DFT results

H-covered GaP(001)-2×2, reaction Ga(C2H5)3(g) + H* → Ga(C2H5)2* + C2H6(g) (exchange with a surface group; the molecule's C atom bonds to the surface group's H atom, and the rest of the molecule stays on the surface) at a surface P atom, one H atom per surface dimer, 1.18 nm² supercell
functional: ωB97M-V//r2SCAN+rVV10
remark: not checked against measurements; includes a rearrangement after desorption
energetic span δE, max(Ej − Ei) with state j after state i, desorption included: 1.15 eV

LiF(100) slab, ligand transfer F* + Al(NMe2)3 → NMe2* + AlF(NMe2)2, which hands NMe2 to a top Li atom (originally bonded to 5 F), cell area 1.18 nm²
functional: r2SCAN+rVV10
remark: this method missed its lab check on barriers; a higher saddle may lie on the way; a lower path may exist; a surface atom is also pulled from its site; the product has a lower form; the saddle may be that of another motion
highest overall barrier between any state and a later state, with the desorption step counted: 4.22 eV

AlF₃/α-AlF₃(011̄2) with one AlF₃ unit added, ligand transfer F* + Zn(acac)2 → acac* + ZnF(acac), which hands acac to the added Al atom (originally bonded to 5 F), cell area 1.92 nm²
functional: RPBE//r2SCAN+rVV10
remark: r2SCAN+rVV10 missed its lab check on barriers; a higher saddle may lie on the way; a lower path may exist; a more strongly bound state lies off this path; the barrier may be largely the molecule's release from another site; the product has a lower form; the saddle covers only part of the step
highest overall barrier between any state and a later state, with the desorption step counted: 0.98 eV

ZnF₂(110) slab, ligand transfer F* + AlCl(CH3)2 → Cl* + AlF(CH3)2, which hands Cl to a top Zn atom (originally bonded to 5 F; already with 1 Cl in place of as many F), cell area 1.65 nm²
functional: ωB97M-V//r2SCAN+rVV10
remark: r2SCAN+rVV10 missed its lab check on barriers; a higher saddle may lie on the way; a lower path may exist; other bonds change too; the product has a lower form
highest overall barrier between any state and a later state, with the desorption step counted: 2.50 eV

β-phase Si₃N₄ (101̄0) surface functionalized with NH₂ at 4.5 groups/nm² and NH at 4.5 groups/nm², etch step (*N)3Si(NH2) + HF(g) + H2O(g) → (*N)3SiF + H2O(g) + NH3(g) (HF replacing NH2, with H2O as the proton's relay), in-plane cell area of 1.32 nm²
functional: HSE06-D3(BJ)//r2SCAN+rVV10
remark: r2SCAN+rVV10 missed its lab check on barriers; a better way to the gas may need less
maximum energy increase from any state to any later state along the reaction path, counting desorption: 1.05 eV

outward diffusion of F at the Si-terminated PtSi(011) surface, axes b < a < c, 1.3 F atoms/nm², from its most stable site up to 2.37 Å deep to that on the surface
functional: RPBE on rescaled rev-vdW-DF2 geometries
remark: not checked against measurements; the saddle leads to a state with a displaced host atom
effective barrier for the overall process, ZPE not included: 1.21 eV

HfF₄(100) slab, ligand transfer F* + CCl4 → Cl* + CFCl3, which hands Cl to a top Hf atom (originally bonded to 6 F), cell area 1.52 nm²
functional: ωB97M-V//r2SCAN+rVV10
remark: r2SCAN+rVV10 missed its lab check on barriers; a more strongly bound state lies off this path
highest overall barrier between any state and a later state, with the desorption step counted: 0.51 eV

hydroxylated monoclinic ZrO₂(1̄11) with 4.5 bridging OH/nm², reaction O-H* + (O)2Zr(NMe2)2* → (O)3Zr(NMe2)* + HNMe2 (later ligand exchange; following O-H* + Zr(NMe2)4 → O-Zr(NMe2)3* + HNMe2 and then O-H* + O-Zr(NMe2)3* → (O)2Zr(NMe2)2* + HNMe2; the grafted Zr is bonded to four O of the surface), surface supercell of 1.33 nm²
functional: HSE06-D3(BJ)//r2SCAN+rVV10
remark: r2SCAN+rVV10 missed its lab check on barriers; may be largely strain; the path ends above the lowest product, and the step's own rise may be far lower
energetic span δE, max(Ej − Ei) with state j after state i, desorption included: 1.80 eV

inward F transport at the δ-Ni₂Si(100) surface terminated by Ni, b < a < c, 1.9×10¹⁴ F atoms/cm², inward from the best on-surface site to the best site in the top 2.15 Å
functional: r2SCAN+rVV10 on rescaled rev-vdW-DF2 geometries
remark: not checked against measurements; the saddle leads to a state with a displaced host atom
effective barrier for the overall process, ZPE not included: 3.92 eV

α-cristobalite SiO₂(101) surface with 4.9 single silanols/nm², etch step (*O)3SiF + HCl(g) + H2O(g) → (*O)2SiClF + *OH + H2O(g) (HCl breaking the Si-O back bond, with H2O as the proton's relay), in-plane cell area of 1.63 nm²
functional: r2SCAN+rVV10
remark: this method missed its lab check on barriers; a better way to the gas may need less; a higher saddle may lie on the way; a proton is already shared or passed in the adsorbed state
maximum energy increase from any state to any later state along the reaction path, counting desorption: 2.21 eV

outward diffusion of H at the ferromagnetic Co(0001) surface, the most weakly bound atom of an adsorbed layer of 10.5 H atoms/nm² (5 per cell), with the others left on the surface, from its most stable site up to 2.15 Å deep to that on the surface
functional: r2SCAN+rVV10 on rescaled rev-vdW-DF2 geometries
remark: not checked against measurements
effective barrier for the overall process, ZPE not included: 0.18 eV

near-surface F out-diffusion in Pd(111), 1.7 F nm⁻², emergence from the most stable subsurface site (2.15–4.3 Å deep) to the most stable surface site
functional: RPBE on rescaled rev-vdW-DF2 geometries
remark: not checked against measurements; a host atom moved far off its site; the saddle leads to a state with a displaced host atom
effective barrier for the overall process, ZPE not included: 0.35 eV

bare wurtzite ZnO(10-10), etch step *OH + *OH → *O + H2O(g) (H2O forming from OH and a neighbouring OH; once the site has reacted with 2 HF), 1.34 nm² cell
functional: r2SCAN+rVV10
remark: not checked against measurements; a better way to the gas may need less; a higher saddle may lie on the way; includes a rearrangement after desorption; the initial surface may have a lower form
maximum energy increase from any state to any later state along the reaction path, counting desorption: 2.17 eV

H diffusion into the Si-terminated TaSi₂(101̄2) surface, most weakly bound H adatom at a coverage of 9.8 atoms/nm² (10 per cell), the rest remaining adsorbed, from its most stable surface site to its most stable subsurface site within 2.15 Å of the surface
functional: RPBE on rescaled rev-vdW-DF2 geometries
remark: not checked against measurements; metastable, as a structure with another adatom moved lies lower
effective barrier for the overall process, ZPE not included: 1.18 eV

otherwise H-covered InN(000-1), reaction C2H5* + H* → C2H6(g) (recombinative desorption) at two neighbouring top atoms (N-C2H5 and N-H), H on three top atoms in four, 1.30 nm² cell
functional: r2SCAN+rVV10
remark: this method missed its lab check on barriers; a spin crossing wasn't calculated
energetic span δE, max(Ej − Ei) with state j after state i, desorption included: 3.78 eV

N out-diffusion at the Al-terminated (110) face of γ-TiAl, indices of the four-atom cell, the most weakly bound atom of an adsorbed layer of 4.4 N atoms/nm² (3 per cell), with the others left on the surface, from its most stable site up to 2.15 Å deep to that on the surface
functional: rev-vdW-DF2
remark: not checked against measurements; the shallow and deep sites lie at nearly one depth
effective barrier for the overall process, ZPE not included: 1.78 eV
shift in activation energy due to zero-point vibrations: -0.03 eV
ν0(300 °C): 8.7e+12 s⁻¹

F-terminated m-HfO₂(1̄11) (18.3 F nm⁻²), ligand transfer F* + SiFCl3 → Cl* + SiF2Cl2, which hands Cl to a top Hf atom (originally bonded to 5 F and 3 O), cell area 1.31 nm²
functional: r2SCAN+rVV10
remark: this method missed its lab check on barriers; other bonds change too; the barrier may be largely the molecule's release from another site; the product has a lower form; the starting site has a lower form; the surface is metastable, as it has a lower form
highest overall barrier between any state and a later state, with the desorption step counted: 1.33 eV

inward diffusion of Cl at the Co/Si-terminated CoSi2(110) surface, 1.2 Cl atoms/nm², from its most stable site on the surface to that up to 2.15 Å deep
functional: BEEF-vdW on rescaled rev-vdW-DF2 geometries
remark: not checked against measurements; a lower route may have been missed; the saddle leads to a state with a displaced host atom
effective barrier for the overall process, ZPE not included: 6.47 eV

near-surface N out-diffusion in W(100), 1.2 N atoms/nm², from the most stable subsurface site within 2.15 Å of the surface to the most stable surface site
functional: RPBE on rescaled rev-vdW-DF2 geometries
remark: the same calculation in rev-vdW-DF2 missed its lab check
effective barrier for the overall process, ZPE not included: 1.95 eV

O migration toward the interior of RuAl at its Al/Ru-terminated (110) facet, most weakly bound O adatom at a coverage of 5.3 atoms/nm² (4 per cell), the rest remaining adsorbed, from its most stable surface site to its most stable subsurface site within 2.15 Å of the surface
functional: RPBE on rescaled rev-vdW-DF2 geometries
remark: not checked against measurements
effective barrier for the overall process, ZPE not included: 1.73 eV

YF₃(010) slab, ligand transfer F* + BCl3 → Cl* + BFCl2, which hands Cl to a top Y atom (originally bonded to 8 F), cell area 1.66 nm²
functional: rev-vdW-DF2//r2SCAN+rVV10
remark: r2SCAN+rVV10 missed its lab check on barriers; a lower path may exist; a more strongly bound state lies off this path; the saddle may be that of another motion
highest overall barrier between any state and a later state, with the desorption step counted: 0.31 eV

amorphous AlOF, ligand transfer F* + Zn(C2H5)2 → C2H5* + ZnF(C2H5), which hands C2H5 to a top Al atom (originally bonded to 4 F and 2 O), 1.39 nm² cell
functional: RPBE//r2SCAN+rVV10
remark: r2SCAN+rVV10 missed its lab check on barriers; a more strongly bound state lies off this path; one site of one small amorphous model; the ligand ends on another atom; the starting site has a lower form
highest overall barrier between any state and a later state, with the desorption step counted: 1.89 eV

inward diffusion of P at the Cu(100) surface, 1.7 P atoms/nm², from its most stable site on the surface to that 2.15 to 4.3 Å deep
functional: BEEF-vdW on rescaled rev-vdW-DF2 geometries
remark: not checked against measurements; the saddle leads to a state with a displaced host atom
effective barrier for the overall process, ZPE not included: 2.84 eV

pristine amorphous InGaZnO₄ surface, etch step *In + *OH + HF(g) → *In-F + H2O(g) (HF turning OH into H2O, with its F going to In; once the site has reacted with 1 HF), cell area 1.16 nm²
functional: r2SCAN+rVV10
remark: not checked against measurements; a higher saddle may lie on the way; one patch of a glass that a learned potential made
highest overall barrier between any state and a later state, with the desorption step counted: 0.45 eV

F migration toward the interior of RhAl at its Al/Rh-terminated (110) facet, the most weakly bound atom of an adsorbed layer of 10.6 F atoms/nm² (8 per cell), with the others left on the surface, from its most stable site on the surface to that 2.15 to 4.3 Å deep
functional: RPBE on rescaled rev-vdW-DF2 geometries
remark: not checked against measurements; the layer reconstructs the surface, and other reconstructions may be lower; metastable, as a structure with another adatom moved lies lower
effective barrier for the overall process, ZPE not included: 4.23 eV

hydroxylated rutile SnO₂(110) with 4.7 terminal OH and 4.7 bridging OH per nm², reaction O-Ga(NMe2)2* + H2O → O-Ga(NMe2)(OH)* + HNMe2 (co-reactant's ligand exchange; following O-H* + Ga(NMe2)3 → O-Ga(NMe2)2* + HNMe2; the grafted Ga is bonded to one O and one OH of the surface), surface supercell of 1.29 nm²
functional: HSE06-D3(BJ)//r2SCAN+rVV10
remark: r2SCAN+rVV10 missed its lab check on barriers; a barrierless path may exist; sensitive to the slab's thickness; the path ends above the lowest product, and the step's own rise may be far lower; the reference surface relaxed to a lower form; the starting surface has a lower form; the surface rearranged as it relaxed
energetic span δE, max(Ej − Ei) with state j after state i, desorption included: 1.95 eV

hydrogen-terminated diamond(111), one H atom per top C, etch step (*C)3CH + F(g) → (*C)3C• + HF(g) (F• taking H), cell area 0.88 nm²
functional: rev-vdW-DF2//r2SCAN+rVV10
remark: r2SCAN+rVV10 missed its lab check on barriers; no saddle was found; semilocal DFT tends to lower or remove radicals' barriers
highest overall barrier between any state and a later state, with the desorption step counted: 0.48 eV

Ta(110) with 0.8 Cl per nm² on its terrace, etch step *TaO + *Cl → TaOCl(g) (the Ta is an adatom, and takes Cl from the terrace), 1.23 nm² cell
functional: r2SCAN+rVV10
remark: not checked against measurements; the open-shell product is less sure
highest overall barrier between any state and a later state, with the desorption step counted: 6.48 eV

near-surface F out-diffusion in Ti(0001), 1.9 F atoms/nm², from the most stable subsurface site within 2.15 Å of the surface to the most stable surface site
functional: r2SCAN+rVV10 on rescaled rev-vdW-DF2 geometries
remark: not checked against measurements; magnetic, but relaxed without spin
effective barrier for the overall process, ZPE not included: 0.24 eV

2×1-reconstructed Si(100) surface with each dimer atom capped by a single hydrogen atom, reaction Si-H* + La(iPrCp)3 → Si-La(iPrCp)2* + iPrCpH (ligand exchange on a hydrogen-ended surface), simulation cell of area 1.18 nm²
functional: rev-vdW-DF2//r2SCAN+rVV10
remark: not checked against measurements
overall barrier height including desorption, max(Ej − Ei) over all states i and later states j: 1.62 eV

hydroxyl-covered β-Ga₂O₃(010) surface bearing 5.8 terminal and 5.8 bridging OH groups nm⁻², reaction OH* + N2H4 → NHNH2* + H2O (surface group's replacement), surface supercell of 1.37 nm²
functional: HSE06-D3(BJ)//r2SCAN+rVV10
remark: not checked against measurements; the barrier may be largely the molecule's release from another site; the path ends above the lowest product, and the step's own rise may be far lower
energetic span δE, max(Ej − Ei) with state j after state i, desorption included: 2.04 eV

InF₃(011̄2) slab, ligand transfer F* + SiCl2(CH3)2 → Cl* + SiFCl(CH3)2, which hands Cl to a top In atom (originally bonded to 6 F), cell area 1.17 nm²
functional: ωB97M-V//r2SCAN+rVV10
remark: r2SCAN+rVV10 missed its lab check on barriers; a more strongly bound state lies off this path
highest overall barrier between any state and a later state, with the desorption step counted: 0.45 eV